At the r²SCAN level, YScW2N6 (space group C2/c, monoclinic) (T = 600 K) shows a frequency below which heat is carried (50%) of 50 cm-1 and a frequency below which heat is carried (90%) of 162 cm-1. At the r²SCAN level, CeCdAsO (space group P4/nmm, tetragonal) (T = 300 K) shows a frequency below which heat is carried (50%) of 44 cm-1 and a frequency below which heat is carried (90%) of 266 cm-1.